Relaxed structures from a DFT study of Ce on Y's site in YAl3N4 (Cm)

They can include metastable forms and reference structures, such as a clean host or a free molecule. Learned potentials proposed many of the starting structures, and made any amorphous part.

A periodic cell (Al27CeN36Y8, charge +1), relaxed in r2SCAN:
72
Lattice="0 -9.8123 0 9.1326 0 5.0285 -8.6343 -4.9061 5.0669" pbc="T T T"
Y 0.007 -6.542 0.004
Y 0.007 -3.274 0.008
Ce 0.012 -0.004 0.012
N 0.152 -4.906 1.342
N 0.159 -8.2 1.367
N 0.158 -1.614 1.37
Al 1.889 -8.161 2.105
Al 1.863 -4.904 2.081
Al 1.889 -1.646 2.108
Al -1.341 -4.909 2.447
Al -1.357 -8.172 2.471
Al -1.358 -1.644 2.474
N -1.21 -9.813 3.426
N 4.7 -8.181 3.413
N -1.206 -6.542 3.429
N 4.719 -4.908 3.423
N -1.206 -3.276 3.431
N 4.698 -1.637 3.414
N 1.287 -4.902 3.943
N -4.634 -9.809 3.967
N 1.29 -8.171 3.952
N -4.635 -6.539 3.961
N -4.632 -3.267 3.959
N 1.288 -1.631 3.953
Al 6.302 -8.156 4.447
Al 6.301 -1.647 4.448
Al -5.518 -11.445 4.478
Al 0.405 -9.807 4.467
Al -5.519 -8.176 4.479
Al 0.406 -6.535 4.461
Al -5.494 -4.903 4.473
Al 6.327 -4.902 4.455
Al 0.405 -3.27 4.462
Y 3.217 -8.178 5.043
Y -2.703 -6.544 5.044
Y 3.219 -4.905 5.03
Y -2.704 -3.268 5.045
Y 3.215 -1.635 5.043
Y -2.702 -9.813 5.052
N -2.559 -11.449 6.398
N 3.356 -9.812 6.395
N -2.561 -8.176 6.396
N 3.36 -6.54 6.385
N -2.567 -4.906 6.394
N 3.36 -3.273 6.386
N -5.816 -11.446 6.52
N 0.107 -9.809 6.506
N -5.817 -8.174 6.52
N 6.034 -8.178 6.486
N 0.109 -6.537 6.51
N -5.843 -4.904 6.504
N 6.03 -4.906 6.492
N 0.109 -3.269 6.509
N 6.034 -1.631 6.486
Al -0.855 -11.442 7.136
Al 5.061 -9.81 7.128
Al -0.856 -8.176 7.134
Al 5.066 -6.537 7.12
Al -0.856 -4.904 7.103
Al 5.066 -3.275 7.119
Al -4.043 -11.444 7.501
Al 1.869 -9.815 7.495
Al -4.044 -8.185 7.501
Al 1.876 -6.56 7.478
Al -4.043 -4.909 7.502
Al 1.874 -3.258 7.477
N 1.992 -11.455 8.487
N 1.991 -8.176 8.488
N 2.002 -4.909 8.475
N -1.419 -11.448 9.007
N -1.418 -8.166 9.007
N -1.43 -4.901 8.998

A periodic cell (Al27CeN36Y8, charge -1), relaxed in r2SCAN with forces of up to 0.27 eV/Å left:
72
Lattice="0 -9.8123 0 9.1326 0 5.0285 -8.6343 -4.9061 5.0669" pbc="T T T"
N 0.135 -4.904 1.313
N 0.161 -8.167 1.396
N 0.163 -1.642 1.4
Al 1.868 -8.172 2.095
Al 1.828 -4.905 2.066
Al 1.872 -1.634 2.097
Al -1.334 -4.906 2.426
Al -1.346 -8.172 2.455
Al -1.348 -1.637 2.456
N -1.218 -9.812 3.442
N 4.698 -8.163 3.412
N -1.221 -6.534 3.427
N 4.684 -4.906 3.435
N -1.222 -3.277 3.425
N 4.698 -1.647 3.415
N 1.281 -4.906 3.941
N -4.626 -9.81 3.959
N 1.296 -8.172 3.968
N -4.63 -6.547 3.968
N -4.633 -3.263 3.97
N 1.295 -1.635 3.968
Al 6.318 -8.16 4.428
Al 6.321 -1.651 4.431
Al -5.526 -11.442 4.474
Al 0.403 -9.811 4.463
Al -5.525 -8.181 4.473
Al 0.391 -6.542 4.454
Al -5.517 -4.907 4.483
Al 6.308 -4.904 4.452
Al 0.392 -3.269 4.452
Y -2.703 -13.072 5.042
Y 3.224 -8.177 5.039
Y -2.704 -6.553 5.044
Y 3.221 -1.64 5.042
Y -2.711 -9.809 5.05
Y 3.191 -4.906 5.056
N -2.579 -11.441 6.396
N 3.364 -9.813 6.372
N -2.578 -8.181 6.399
N 3.343 -6.551 6.389
N -2.583 -4.906 6.365
N 3.34 -3.266 6.394
N -5.816 -11.439 6.517
N 0.095 -9.811 6.496
N -5.818 -8.182 6.517
N 6.021 -8.172 6.493
N 0.082 -6.544 6.474
N -5.802 -4.904 6.536
N 6.009 -4.905 6.496
N 0.082 -3.265 6.474
N 6.019 -1.639 6.497
Al -0.87 -11.446 7.13
Al 5.063 -9.811 7.119
Al -0.871 -8.178 7.132
Al 5.049 -6.539 7.127
Al -0.877 -4.904 7.107
Al 5.047 -3.272 7.129
Al -4.061 -11.436 7.501
Al 1.875 -9.81 7.475
Al -4.062 -8.186 7.504
Al 1.849 -6.559 7.507
Al -4.035 -4.905 7.51
Al 1.846 -3.257 7.515
N 2.041 -4.914 8.437
N 2.013 -11.416 8.459
N 2.011 -8.208 8.461
N -1.516 -4.906 8.944
N -1.448 -11.423 8.993
N -1.445 -8.198 8.995
Y 0.498 -11.483 10.041
Ce 0.473 -4.91 10.048
Y 0.501 -8.133 10.051

A periodic cell (Al27CeN36Y8, charge -1, atomic moments summing to 1.4 μB), relaxed in r2SCAN with forces of up to 0.20 eV/Å left:
72
Lattice="0 -9.8123 0 9.1326 0 5.0285 -8.6343 -4.9061 5.0669" pbc="T T T"
N 0.138 -4.904 1.312
N 0.173 -8.136 1.409
N 0.171 -1.666 1.403
Al 1.875 -8.166 2.1
Al 1.833 -4.902 2.063
Al 1.873 -1.637 2.093
Al -1.328 -4.903 2.431
Al -1.328 -8.165 2.46
Al -1.331 -1.644 2.454
N -1.205 -9.812 3.439
N 4.691 -8.161 3.415
N -1.213 -6.53 3.434
N 4.688 -4.906 3.446
N -1.217 -3.278 3.43
N 4.689 -1.651 3.412
N 1.287 -4.902 3.939
N -4.607 -9.815 3.966
N 1.298 -8.171 3.977
N -4.609 -6.555 3.975
N -4.614 -3.259 3.974
N 1.301 -1.631 3.973
Al 6.31 -8.167 4.43
Al 6.31 -1.645 4.428
Al -5.509 -11.441 4.479
Al 0.411 -9.81 4.471
Al -5.505 -8.187 4.478
Al 0.4 -6.536 4.458
Al -5.49 -4.909 4.478
Al 6.313 -4.907 4.461
Al 0.397 -3.266 4.453
Y -2.69 -13.072 5.049
Y 3.223 -8.18 5.047
Y 3.225 -1.636 5.045
Y -2.69 -9.812 5.056
Y -2.687 -6.549 5.052
Y 3.194 -4.911 5.067
N -2.569 -11.439 6.409
N 3.379 -9.816 6.383
N -2.567 -8.184 6.408
N 3.35 -6.557 6.402
N -2.585 -4.903 6.373
N 3.345 -3.262 6.399
N -5.805 -11.435 6.519
N 0.108 -9.811 6.513
N -5.806 -8.184 6.517
N 6.034 -8.174 6.496
N 0.089 -6.537 6.482
N -5.803 -4.902 6.53
N 6.013 -4.908 6.503
N 0.088 -3.266 6.474
N 6.029 -1.64 6.497
Al -0.86 -11.45 7.143
Al 5.079 -9.814 7.125
Al -0.861 -8.172 7.144
Al 5.059 -6.543 7.133
Al -0.879 -4.898 7.12
Al 5.055 -3.272 7.13
Al -4.057 -11.433 7.51
Al 1.892 -9.816 7.487
Al -4.056 -8.191 7.508
Al 1.85 -6.555 7.526
Al -4.037 -4.904 7.516
Al 1.846 -3.265 7.526
N 2.092 -4.912 8.436
N 2.031 -11.423 8.47
N 2.036 -8.211 8.467
N -1.446 -11.433 9.006
N -1.449 -8.195 9.005
N -1.533 -4.904 8.951
Y 0.511 -8.144 10.048
Ce 0.501 -4.895 10.043
Y 0.509 -11.478 10.057

A periodic cell (Al27CeN36Y8, charge -3), relaxed in r2SCAN with forces of up to 0.37 eV/Å left:
72
Lattice="0 -9.8123 0 9.1326 0 5.0285 -8.6343 -4.9061 5.0669" pbc="T T T"
N 0.159 -4.934 1.319
N 0.152 -1.637 1.435
N 0.089 -8.201 1.536
N 2.895 -0.051 1.618
Al 1.889 -8.184 1.952
Al 1.847 -4.914 2.098
Al 1.869 -1.628 2.125
Al -1.316 -4.926 2.429
Al -1.402 -8.184 2.522
Al -1.349 -1.629 2.476
N 4.821 -8.164 3.448
N -1.207 -3.289 3.417
N -1.261 -9.838 3.514
N -1.251 -6.52 3.479
N 4.755 -4.892 3.482
N 4.772 -1.661 3.464
N -4.517 -3.256 3.931
N 1.288 -11.449 4
N -4.675 -9.831 3.969
N 1.292 -8.177 3.974
N -4.681 -6.494 3.974
N 1.282 -4.907 3.967
Al -5.593 -11.581 4.492
Al 0.393 -9.798 4.477
Al -5.535 -8.159 4.462
Al 6.444 -8.162 4.46
Al 0.389 -6.56 4.461
Al 6.382 -4.904 4.489
Al -5.621 -4.747 4.497
Al 0.396 -3.272 4.455
Al 6.384 -1.644 4.471
Ce -8.52 -14.669 5.041
Y -8.483 -11.589 5.044
Y 3.247 -8.169 4.961
Y 3.24 -1.623 5.029
Y -2.776 -9.819 5.085
Y -8.578 -8.138 5.063
Y -2.761 -6.533 5.065
Y 3.216 -4.906 5.056
Y -2.64 -3.267 5.072
N 3.382 -9.778 6.336
N -2.537 -11.438 6.43
N -2.572 -8.174 6.417
N 3.371 -6.579 6.353
N -2.544 -4.913 6.408
N 0.075 -3.261 6.443
N 3.391 -3.252 6.371
N 0.104 -9.792 6.496
N 6.024 -8.175 6.54
N 0.094 -6.564 6.471
N 6.038 -4.912 6.499
N 6.042 -1.621 6.503
N -5.75 -11.394 6.62
N -5.809 -8.179 6.554
Al 5.049 -9.803 7.139
Al -0.854 -8.176 7.138
Al 5.047 -6.537 7.143
Al -0.824 -4.916 7.132
Al 5.098 -3.264 7.118
Al -0.825 -11.432 7.163
Al 1.885 -9.786 7.44
Al -4.034 -8.182 7.547
Al 1.867 -6.572 7.469
Al 1.847 -3.241 7.458
Al -4.001 -11.432 7.556
Al -3.985 -4.914 7.566
N 2.021 -11.39 8.342
N 2.008 -4.917 8.284
N 2.01 -8.203 8.439
N -1.368 -11.402 9.021
N -1.382 -8.187 9.02
N -1.42 -4.934 8.977

A periodic cell (Al27CeN36Y8, charge -3, atomic moments summing to 1.2 μB), relaxed in r2SCAN with forces of up to 0.23 eV/Å left:
72
Lattice="0 -9.8123 0 9.1326 0 5.0285 -8.6343 -4.9061 5.0669" pbc="T T T"
Ce 0.03 -9.753 0.023
N 0.164 -4.908 1.303
N 0.207 -1.677 1.406
N 0.019 -8.175 1.557
Al 1.813 -8.179 2.046
Al 1.849 -4.902 2.077
Al 1.898 -1.647 2.121
Al -1.303 -4.897 2.428
Al -1.309 -1.661 2.457
Al -1.489 -8.176 2.618
N 4.744 -8.16 3.385
N -1.187 -3.287 3.42
N 4.738 -1.649 3.436
N -1.183 -9.922 3.485
N -1.191 -6.441 3.47
N 4.723 -4.905 3.459
N -4.701 -9.863 3.954
N 1.304 -8.177 3.987
N -4.706 -6.479 3.959
N 1.311 -4.896 3.953
N -4.591 -3.258 3.963
N 1.334 -1.651 3.995
Al -5.51 -8.173 4.448
Al 6.355 -8.157 4.416
Al 6.366 -1.635 4.442
Al -5.584 -11.513 4.483
Al 0.415 -9.825 4.481
Al 0.405 -6.538 4.465
Al 6.354 -4.91 4.463
Al -5.59 -4.82 4.49
Al 0.413 -3.27 4.462
Y -2.749 -9.777 4.989
Y 3.262 -8.176 4.99
Y -2.748 -6.574 4.989
Y 3.261 -1.639 5.05
Y -8.566 -11.561 5.074
Y 3.223 -4.895 5.057
Y -2.661 -3.255 5.053
N -2.564 -11.421 6.4
N 3.36 -9.796 6.356
N -2.566 -8.18 6.426
N 5.969 -8.171 6.44
N 3.349 -6.56 6.355
N -2.571 -4.914 6.368
N 3.369 -3.262 6.407
N 0.112 -9.798 6.502
N -5.786 -8.187 6.528
N 0.098 -6.555 6.478
N 6.028 -4.908 6.494
N 0.081 -3.264 6.466
N 6.042 -1.632 6.497
N -5.814 -11.422 6.561
N -5.801 -4.928 6.594
Al -0.861 -11.421 7.136
Al 5.05 -9.799 7.126
Al -0.87 -8.18 7.124
Al 5.038 -6.545 7.13
Al -0.87 -4.919 7.11
Al 5.081 -3.269 7.138
Al -4.041 -11.426 7.498
Al 1.873 -9.795 7.465
Al -4.026 -8.186 7.52
Al 1.856 -6.561 7.468
Al -4.018 -4.912 7.509
Al 1.845 -3.259 7.502
N 1.979 -11.405 8.405
N 2.018 -8.187 8.445
N 1.992 -4.934 8.37
N -1.467 -4.903 8.949
N -1.396 -11.418 9.003
N -1.413 -8.193 9.009
Y 0.534 -8.147 10.057

A periodic cell (Al27CeN36Y8, charge -2, atomic moments summing to 0.9 μB), relaxed in r2SCAN with forces of up to 0.22 eV/Å left:
72
Lattice="0 -9.8123 0 9.1326 0 5.0285 -8.6343 -4.9061 5.0669" pbc="T T T"
N 0.128 -4.901 1.311
N 0.152 -8.141 1.426
N 0.165 -1.655 1.433
Al 1.859 -8.172 2.104
Al 1.824 -4.903 2.063
Al 1.872 -1.63 2.101
Al -1.337 -4.904 2.43
Al -1.351 -8.174 2.475
Al -1.35 -1.632 2.467
N 4.692 -8.163 3.4
N -1.219 -6.527 3.437
N 4.687 -4.91 3.433
N -1.218 -3.282 3.43
N 4.706 -1.651 3.403
N -1.213 -9.814 3.461
N 1.28 -4.907 3.939
N -4.633 -9.81 3.959
N 1.298 -8.172 3.986
N -4.625 -6.553 3.96
N -4.636 -3.267 3.967
N 1.307 -1.633 3.984
Al 6.306 -8.159 4.425
Al 6.334 -1.654 4.419
Al -5.527 -11.447 4.472
Al 0.407 -9.814 4.477
Al -5.53 -8.177 4.473
Al 0.394 -6.542 4.462
Al -5.521 -4.915 4.476
Al 6.311 -4.916 4.451
Al 0.399 -3.265 4.455
Y -2.704 -13.066 5.033
Y -2.715 -9.807 5.042
Y 3.233 -8.179 5.029
Y -2.705 -6.552 5.04
Y 3.195 -4.904 5.047
Y 3.241 -1.637 5.031
N -2.585 -11.438 6.402
N 3.363 -9.815 6.38
N -2.58 -8.184 6.401
N 3.356 -6.554 6.377
N -2.591 -4.9 6.355
N 3.347 -3.262 6.388
N -5.823 -11.439 6.515
N 0.097 -9.811 6.507
N -5.817 -8.183 6.516
N 6.027 -8.179 6.492
N 0.077 -6.541 6.483
N -5.812 -4.898 6.533
N 6.009 -4.906 6.493
N 0.078 -3.261 6.475
N 6.025 -1.637 6.488
Al -0.873 -11.442 7.131
Al 5.067 -9.815 7.12
Al -0.872 -8.183 7.134
Al 5.059 -6.544 7.122
Al -0.886 -4.897 7.105
Al 5.054 -3.269 7.128
Al -4.072 -11.436 7.501
Al 1.872 -9.81 7.483
Al -4.065 -8.189 7.506
Al 1.858 -6.56 7.484
Al -4.042 -4.906 7.503
Al 1.849 -3.26 7.501
N 2.054 -4.921 8.405
N 2.009 -11.425 8.458
N 2.008 -8.198 8.455
N -1.547 -4.894 8.925
N -1.44 -11.43 8.995
N -1.446 -8.217 8.991
Ce 0.466 -4.909 10.04
Y 0.504 -11.486 10.06
Y 0.505 -8.113 10.06

A periodic cell (Al27CeN36Y8, charge -2, atomic moments summing to 1.8 μB), relaxed in r2SCAN with forces of up to 0.27 eV/Å left:
72
Lattice="0 -9.8123 0 9.1326 0 5.0285 -8.6343 -4.9061 5.0669" pbc="T T T"
N 0.134 -4.911 1.299
N 0.097 -8.174 1.481
N 0.1 -1.628 1.477
Al 1.843 -8.18 2.066
Al 1.826 -4.907 2.077
Al 1.845 -1.629 2.065
Al -1.335 -4.908 2.427
Al -1.391 -11.438 2.493
Al -1.391 -8.185 2.492
N 4.758 -8.167 3.421
N -1.242 -6.523 3.449
N 4.726 -4.909 3.448
N -1.243 -3.288 3.444
N 4.755 -1.649 3.426
N -1.271 -9.815 3.505
N -4.633 -6.536 3.93
N 1.258 -4.902 3.946
N -4.631 -3.276 3.933
N 1.273 -11.443 3.975
N -4.687 -9.804 3.955
N 1.267 -8.175 3.986
Al 6.369 -8.173 4.447
Al -5.604 -4.902 4.449
Al 6.371 -1.636 4.448
Al -5.57 -11.493 4.454
Al 0.373 -9.81 4.48
Al -5.573 -8.133 4.458
Al 0.374 -6.546 4.462
Al 6.354 -4.907 4.466
Al 0.375 -3.259 4.456
Y 3.226 -8.186 4.983
Y -2.733 -6.542 5.049
Ce -8.514 -4.893 5.049
Y 3.2 -4.906 5.033
Y 3.226 -1.617 4.99
Y -2.724 -13.082 5.053
Y -8.569 -11.54 5.056
Y -2.785 -9.813 5.075
Y -8.565 -8.089 5.058
N 3.361 -9.808 6.346
N 3.377 -6.571 6.335
N 3.376 -3.239 6.336
N -2.578 -11.448 6.413
N -2.575 -8.176 6.413
N -2.572 -4.908 6.391
N -5.817 -11.43 6.545
N 0.083 -9.812 6.503
N -5.815 -8.194 6.545
N 6.021 -8.185 6.506
N 0.076 -6.553 6.479
N 6.023 -4.904 6.486
N 0.07 -3.259 6.47
N 6.017 -1.624 6.503
N -5.791 -4.905 6.611
Al -0.867 -11.441 7.138
Al 5.04 -9.807 7.122
Al -0.864 -8.183 7.138
Al 5.061 -6.544 7.107
Al -0.863 -4.907 7.125
Al 5.063 -3.266 7.109
Al 1.866 -9.814 7.445
Al 1.869 -6.569 7.437
Al 1.861 -3.246 7.432
Al -4.054 -11.442 7.524
Al -4.05 -8.185 7.527
Al -4.029 -4.909 7.527
N 2.017 -4.906 8.265
N 1.989 -11.425 8.395
N 1.992 -8.204 8.399
N -1.396 -11.432 9.012
N -1.399 -8.193 9.012
N -1.441 -4.904 8.976

A periodic cell (Al27CeN36Y8, atomic moments summing to 0.8 μB), relaxed in r2SCAN with forces of up to 0.15 eV/Å left:
72
Lattice="0 -9.8123 0 9.1326 0 5.0285 -8.6343 -4.9061 5.0669" pbc="T T T"
N 0.145 -4.908 1.33
N 0.164 -8.151 1.391
N 0.163 -1.667 1.392
Al 1.878 -8.168 2.103
Al 1.847 -4.909 2.077
Al 1.877 -1.646 2.102
Al -1.33 -4.908 2.447
Al -1.34 -8.168 2.471
Al -1.342 -1.649 2.471
N -1.211 -9.815 3.438
N 4.688 -8.171 3.41
N -1.21 -6.537 3.443
N 4.709 -4.909 3.425
N -1.21 -3.281 3.444
N 4.689 -1.645 3.409
N 1.287 -4.907 3.949
N -4.629 -9.813 3.964
N 1.294 -8.176 3.968
N -4.628 -6.549 3.961
N -4.629 -3.267 3.96
N 1.293 -1.637 3.968
Al 6.298 -8.166 4.435
Al 6.298 -1.649 4.434
Al -5.519 -11.448 4.473
Al 0.405 -9.813 4.469
Al -5.52 -8.181 4.473
Al 0.404 -6.542 4.468
Al -5.502 -4.909 4.47
Al 6.322 -4.907 4.451
Al 0.404 -3.273 4.469
Y -2.71 -13.077 5.048
Ce 9.117 -9.817 5.032
Y 3.22 -8.184 5.044
Y -2.708 -6.553 5.048
Y 3.214 -4.907 5.037
Y 3.219 -1.639 5.041
Y -2.704 -9.816 5.053
N -2.565 -11.448 6.398
N 3.367 -9.817 6.387
N -2.567 -8.183 6.398
N 3.367 -6.548 6.375
N -2.581 -4.909 6.374
N 3.367 -3.271 6.376
N -5.814 -11.444 6.517
N 0.105 -9.813 6.51
N -5.816 -8.184 6.517
N 6.036 -8.179 6.492
N 0.101 -6.54 6.507
N -5.82 -4.908 6.517
N 6.031 -4.908 6.494
N 0.1 -3.275 6.509
N 6.036 -1.637 6.492
Al -0.862 -11.448 7.136
Al 5.07 -9.814 7.125
Al -0.863 -8.179 7.134
Al 5.067 -6.541 7.121
Al -0.879 -4.909 7.112
Al 5.067 -3.275 7.12
Al -4.051 -11.442 7.499
Al 1.88 -9.815 7.49
Al -4.053 -8.188 7.499
Al 1.882 -6.552 7.483
Al -4.044 -4.908 7.502
Al 1.881 -3.266 7.483
N 2.043 -4.909 8.439
N 2.003 -11.445 8.472
N 2.002 -8.185 8.472
N -1.43 -11.446 9.005
N -1.43 -8.18 9.004
N -1.507 -4.907 8.962
Y 0.505 -11.462 10.083
Y 0.505 -8.168 10.082

A periodic cell (Al54CeN72Y17, charge +1), relaxed in r2SCAN with forces of up to 0.11 eV/Å left:
144
Lattice="-6.4205 -3.2708 -10.0826 -5.9223 -11.4476 0.0128 -11.8446 6.5415 0.0256" pbc="T T T"
Y -12.333 -11.447 -10.055
Y -12.336 -8.173 -10.069
Y -18.259 -3.27 -10.053
Ce -6.415 -3.272 -10.063
Y -18.257 -0.002 -10.04
N -12.178 -13.105 -8.695
N -12.19 -9.815 -8.722
N -18.12 -8.179 -8.713
N -12.187 -6.538 -8.722
N -18.116 -4.906 -8.707
N -12.186 -3.271 -8.723
N -18.111 -1.632 -8.704
N -12.189 -0.003 -8.724
N -18.099 1.656 -8.68
N -15.447 -9.812 -8.605
N -21.388 -8.178 -8.599
N -9.52 -8.178 -8.611
N -15.447 -6.541 -8.607
N -21.371 -4.907 -8.584
N -9.506 -4.905 -8.616
N -15.443 -3.271 -8.604
N -9.507 -1.638 -8.617
N -15.447 0 -8.601
Al -10.484 -9.808 -7.979
Al -16.411 -8.174 -7.976
Al -10.485 -6.546 -7.982
Al -16.407 -4.906 -7.974
Al -10.486 -3.271 -7.984
Al -16.401 -1.643 -7.968
Al -10.487 0.005 -7.985
Al -22.294 -6.529 -7.93
Al -16.368 1.621 -7.941
Al -13.682 -9.805 -7.616
Al -19.59 -8.178 -7.598
Al -13.677 -6.539 -7.619
Al -19.595 -4.902 -7.598
Al -7.772 -4.913 -7.599
Al -13.673 -3.272 -7.616
Al -19.6 -1.637 -7.598
Al -7.773 -1.627 -7.6
Al -13.67 -0.004 -7.614
N -13.552 -11.445 -6.634
N -13.554 -8.174 -6.634
N -19.491 -6.542 -6.617
N -7.622 -6.54 -6.642
N -13.551 -4.906 -6.631
N -19.477 -3.269 -6.613
N -7.624 -3.27 -6.65
N -13.55 -1.637 -6.632
N -13.567 1.634 -6.632
N -11.055 -9.811 -6.116
N -16.983 -8.176 -6.108
N -11.047 -6.542 -6.117
N -16.976 -4.908 -6.104
N -11.045 -3.271 -6.118
N -16.97 -1.639 -6.1
N -5.128 -1.633 -6.126
N -11.054 0.002 -6.119
N -16.966 1.634 -6.097
Al -11.942 -11.443 -5.598
Al -11.944 -8.174 -5.605
Al -17.866 -6.541 -5.599
Al -11.936 -4.907 -5.606
Al -17.86 -3.273 -5.594
Al -6.011 -3.272 -5.609
Al -11.937 -1.636 -5.605
Al -17.854 -0.005 -5.582
Al -11.944 1.636 -5.605
Y -9.129 -9.814 -5.028
Y -15.052 -8.172 -5.023
Y -9.123 -6.544 -5.025
Y -15.047 -4.904 -5.018
Y -9.122 -3.27 -5.025
Y -15.039 -1.635 -5.015
Y -9.13 0.007 -5.028
Y -15.039 1.634 -4.997
Y -15.047 4.905 -5.002
N -8.984 -11.445 -3.669
N -8.978 -8.182 -3.675
N -14.907 -6.54 -3.667
N -8.979 -4.908 -3.682
N -14.905 -3.273 -3.664
N -8.985 -1.63 -3.685
N -14.906 -0.009 -3.656
N -8.991 1.646 -3.681
N -14.904 3.273 -3.653
N -12.237 -8.175 -3.563
N -6.311 -6.545 -3.571
N -12.235 -4.908 -3.563
N -6.315 -3.269 -3.577
N -12.237 -1.638 -3.563
N -6.318 0.005 -3.576
N -12.245 1.636 -3.56
N -18.16 -6.54 -3.543
N -18.152 -3.273 -3.54
Al -7.274 -8.175 -2.942
Al -13.197 -6.541 -2.936
Al -19.119 -4.904 -2.945
Al -7.275 -4.907 -2.944
Al -13.194 -3.273 -2.933
Al -7.28 -1.632 -2.947
Al -13.197 -0.006 -2.925
Al -7.284 1.641 -2.946
Al -13.198 3.268 -2.923
Al -10.472 -8.174 -2.58
Al -16.391 -6.557 -2.58
Al -10.466 -4.907 -2.578
Al -16.387 -3.253 -2.576
Al -4.553 -3.27 -2.585
Al -10.469 -1.634 -2.578
Al -16.391 0.002 -2.556
Al -4.557 0.005 -2.587
Al -10.474 1.636 -2.577
N -10.35 -9.809 -1.587
N -10.339 -6.543 -1.592
N -16.266 -4.906 -1.573
N -4.421 -4.904 -1.597
N -10.344 -3.271 -1.594
N -16.274 -1.64 -1.561
N -4.428 -1.632 -1.601
N -10.353 0.002 -1.591
N -10.359 3.278 -1.579
N -7.832 -8.182 -1.068
N -13.765 -6.542 -1.064
N -7.84 -4.907 -1.077
N -13.764 -3.273 -1.061
N -7.849 -1.632 -1.081
N -13.767 -0.003 -1.055
N -1.923 0 -1.089
N -7.854 1.64 -1.078
N -13.757 3.274 -1.049
Al -8.754 -9.793 -0.562
Al -8.73 -6.537 -0.563
Al -14.625 -4.908 -0.552
Al -2.81 -4.911 -0.569
Al -8.732 -3.271 -0.567
Al -2.832 -1.655 -0.573
Al -8.739 0.001 -0.566
Al -8.733 3.273 -0.563
Al -14.649 -1.638 -0.544
Y -11.833 -6.544 0.022
Y -11.833 -3.272 0.026
Y -5.927 -1.633 0.013
Y -5.928 1.634 0.012

A periodic cell (Al54CeN72Y17, atomic moments summing to 0.8 μB), relaxed in r2SCAN:
144
Lattice="-6.4205 -3.2708 -10.0826 -5.9223 -11.4476 0.0128 -11.8446 6.5415 0.0256" pbc="T T T"
Y -18.252 -6.537 -10.055
Y -12.345 -4.908 -10.067
Y -18.257 -3.262 -10.055
Ce -6.433 -3.272 -10.072
Y -12.346 -1.636 -10.065
N -12.174 -13.065 -8.671
N -12.192 -9.824 -8.73
N -18.109 -8.176 -8.711
N -12.191 -6.544 -8.724
N -18.107 -4.899 -8.71
N -12.187 -3.272 -8.72
N -18.112 -1.621 -8.713
N -12.185 0 -8.722
N -18.095 1.617 -8.654
N -15.443 -9.812 -8.604
N -21.364 -8.177 -8.586
N -9.523 -8.178 -8.614
N -15.444 -6.539 -8.604
N -21.356 -4.903 -8.585
N -9.516 -4.907 -8.615
N -15.442 -3.267 -8.603
N -9.515 -1.636 -8.614
N -15.432 -0.001 -8.598
Al -10.488 -9.815 -7.99
Al -16.404 -8.176 -7.974
Al -10.487 -6.543 -7.987
Al -16.403 -4.902 -7.972
Al -10.482 -3.271 -7.985
Al -16.407 -1.631 -7.974
Al -10.481 0.001 -7.985
Al -22.305 -6.53 -7.937
Al -16.381 1.624 -7.946
Al -13.673 -9.814 -7.619
Al -19.59 -8.176 -7.604
Al -13.676 -6.54 -7.617
Al -19.589 -4.9 -7.604
Al -7.76 -4.916 -7.605
Al -13.673 -3.269 -7.614
Al -19.596 -1.631 -7.604
Al -7.759 -1.626 -7.605
Al -13.667 -0.001 -7.614
N -13.555 -11.441 -6.618
N -13.554 -8.177 -6.638
N -19.473 -6.539 -6.624
N -7.633 -6.547 -6.628
N -13.556 -4.905 -6.63
N -19.47 -3.267 -6.622
N -7.627 -3.271 -6.637
N -13.547 -1.635 -6.63
N -13.551 1.637 -6.631
N -11.056 -9.811 -6.122
N -16.973 -8.176 -6.106
N -11.054 -6.541 -6.12
N -16.971 -4.904 -6.104
N -11.048 -3.272 -6.115
N -16.971 -1.633 -6.105
N -5.122 -1.635 -6.112
N -11.05 0.001 -6.117
N -16.961 1.633 -6.082
Al -11.938 -11.446 -5.596
Al -11.944 -8.176 -5.61
Al -17.86 -6.54 -5.596
Al -11.941 -4.906 -5.606
Al -17.86 -3.268 -5.594
Al -6.011 -3.273 -5.608
Al -11.936 -1.636 -5.604
Al -17.859 -0.002 -5.582
Al -11.936 1.636 -5.605
Y -9.127 -9.806 -5.043
Y -15.044 -8.179 -5.021
Y -20.961 -6.547 -5.003
Y -9.133 -6.54 -5.023
Y -15.047 -4.904 -5.01
Y -9.123 -3.271 -5.023
Y -15.044 -1.628 -5.019
Y -9.129 0 -5.021
Y -15.034 1.636 -5.005
N -8.999 -11.441 -3.702
N -8.988 -8.18 -3.68
N -14.905 -6.548 -3.672
N -8.985 -4.907 -3.678
N -14.901 -3.26 -3.67
N -8.981 -1.636 -3.677
N -14.901 -0.001 -3.663
N -8.982 1.638 -3.679
N -14.907 3.272 -3.66
N -12.24 -8.175 -3.569
N -18.166 -6.539 -3.555
N -6.314 -6.543 -3.569
N -12.238 -4.905 -3.563
N -18.161 -3.269 -3.553
N -6.319 -3.274 -3.574
N -12.231 -1.634 -3.562
N -6.317 0.002 -3.572
N -12.236 1.637 -3.562
Al -7.281 -8.177 -2.947
Al -13.2 -6.543 -2.935
Al -19.14 -4.902 -2.942
Al -7.279 -4.907 -2.943
Al -13.196 -3.267 -2.932
Al -7.275 -1.635 -2.941
Al -13.195 0 -2.927
Al -7.276 1.637 -2.943
Al -13.2 3.272 -2.929
Al -10.477 -8.171 -2.581
Al -16.391 -6.547 -2.563
Al -10.471 -4.904 -2.575
Al -16.387 -3.261 -2.562
Al -4.554 -3.274 -2.59
Al -10.466 -1.635 -2.572
Al -16.388 0.003 -2.56
Al -4.548 0.004 -2.589
Al -10.466 1.635 -2.575
N -10.368 -9.801 -1.593
N -10.346 -6.538 -1.592
N -16.229 -4.905 -1.603
N -4.424 -4.905 -1.601
N -10.344 -3.27 -1.59
N -16.26 -1.627 -1.573
N -4.444 -1.64 -1.609
N -10.346 0 -1.59
N -10.343 3.265 -1.588
N -7.849 -8.172 -1.079
N -13.757 -6.546 -1.064
N -7.843 -4.905 -1.075
N -13.755 -3.266 -1.062
N -7.847 -1.634 -1.075
N -13.762 0.002 -1.06
N -1.993 0.002 -1.128
N -7.847 1.635 -1.076
N -13.771 3.269 -1.063
Al -8.754 -9.799 -0.577
Al -8.732 -6.538 -0.565
Al -14.635 -4.906 -0.557
Al -2.811 -4.908 -0.575
Al -8.73 -3.271 -0.564
Al -2.832 -1.645 -0.591
Al -8.734 0.001 -0.564
Al -8.73 3.27 -0.562
Al -14.647 -1.633 -0.547
Y -5.919 -8.194 0.002
Y -11.833 -6.542 0.026
Y -5.917 -4.91 0.014
Y -11.841 3.29 0.018
